Calculations on NH2NH adsorbed on Ru(0001) precovered with 1.3 cod per nm² (1.59 nm² cell, cod: 1,5-cyclooctadiene) with rev-vdW-DF2 yield a Bader charge on the adsorbate (net) of -0.32 e, a ΔΦ_ads of -0.37 eV and an ω_max of the adsorbate (harmonic) of 3345 cm⁻¹.

With ωB97M-V/C-PCM//B3LYP-D4, we obtain for the aqueous cleavage of the Al-P bond of Al(OH)2(H2O)-PH2 (a cluster model of AlP) by HCl (3 further explicit waters, etchant at 1 mol/L, its parts already together, a path on which the metal first binds the new group) (remark: this method missed its lab check; includes the metal's uptake of water; the metal may hold too few waters) a ΔG of the reactant complex vs. separated reactants (25 °C) of -34.7 kJ mol⁻¹, a Gibbs energy of activation Δ‡G for TS1 measured from the isolated reactants (formation of the Al-Cl bond, 25 °C) of -16.8 kJ mol⁻¹, a Gibbs energy change at 25 °C from the separated reactants to the first intermediate (bond uncleaved, metal bearing a new group other than water) of -42.9 kJ mol⁻¹, a Gibbs free energy change from the isolated reactants to the second transition state (hydrogen transfer) at 25 °C of 1.1 kJ mol⁻¹, a G(INT2) − G(separated reactants) at 25 °C (bond intact, new non-aqua ligand on the metal) of -84.3 kJ mol⁻¹ and a Gibbs energy ΔG of the post-reactive complex relative to the reactants at infinite separation (25 °C) of -115.6 kJ mol⁻¹.

With r2SCAN+rVV10, we obtain for interstitial C in rhombohedral Bi2Se3 [R-3m] (remark: the spin is unsure; a lower state may be missing) a μ_C in the PAW sphere at defect charge state q = +3 of 0.31 μ_B, a μ_C in the PAW sphere at defect charge state q = +1 of 0.09 μ_B and a μ_C in the PAW sphere at defect charge state q = 0 of 0.15 μ_B.

Calculations on HCHO* → HCO* + H* on Ir(111) precovered with 7.8 Cl/nm² (surface cell area 1.03 nm²) with rev-vdW-DF2 (remark: not checked against measurements; the layer rearranges into a higher form than its reference, and a lower one may exist; an adsorbed state may be short-lived; the search may have missed a lower arrangement of the layer) yield a reaction energy with each species adsorbed separately of -0.27 eV.

With rev-vdW-DF2, we obtain for the reaction MoO2I2* → MoO2I* + I* on Mo(321) precovered with 5.4 Al per nm² (1.11 nm² cell) a transition-state Mo–I bond length for the bond being broken of 3.33 Å, a rigid-slab imaginary frequency at the first-order saddle point, given as a positive number of 39 cm⁻¹, a net Bader charge on the adsorbate in the activated complex of -3.18 e and a zero-point vibrational energy correction to the forward reaction barrier of -0.01 eV.

Calculations on InGaZnO₄ in the R3m structure with 25% Tl occupancy of the Zn positions (dopant density 3.1×10²¹ cm⁻³) (crystal with separate Ga and Zn layers, neutral dopants in a periodic supercell, undoped r2SCAN lattice parameters, without SOC) with LAK on r2SCAN geometries (remark: not checked against measurements; its carriers are neither clearly free nor bound; the conduction band edge is ill-defined) yield an energy shift on doping of the lowest component of the split conduction band minimum of -0.630 eV, a spectral weight of the lowest level formed by splitting of the conduction band edge Ec of 83 %, a ΔEC on doping, 2nd-lowest sublevel of the split edge of 1.845 eV and an unfolded spectral weight of the second-lowest component of the split conduction band minimum of 15 %.

With r2SCAN ΔSCF on r2SCAN+rVV10 geometries, we obtain for a B atom (in B2H5; bonded to 3 H and B, and to O of the surface) of reacted B2H6 (split into B2H5 (on O) and H (on Ga)) on bare (010) β-Ga₂O₃ (at a coverage of 0.73/nm²) (remark: not checked against measurements; the surface is metastable, as it has a lower form; other products may be lower) a B 1s core-electron binding energy shift (ΔCEBE) relative to B bound to 4 H and B in an isolated B₂H₆ molecule of 0.60 eV, a B 1s chemical shift in the initial-state approximation, referenced to boron bonded to 4 H and one B in the free B₂H₆ molecule of 1.93 eV and a final-state contribution to the B 1s core-level shift relative to B bonded to 4 H and B in gas-phase B₂H₆ of -1.33 eV.

Calculations on Nb replacing Hf complexed with H in an interstitial position in baddeleyite-type HfO₂ (spin-polarized, total moment 1 μB at charge state -1 and 2 μB at charge state -2, not the lowest-energy structure but a metastable one at charge state -1) with DFT (r2SCAN) (remark: the pair isn't bound at some charges; the host also self-traps holes; such values missed their lab check) yield a 0 K emission peak width (FWHM) for capture of a VBM hole by the -2 charge state of 0.52 eV.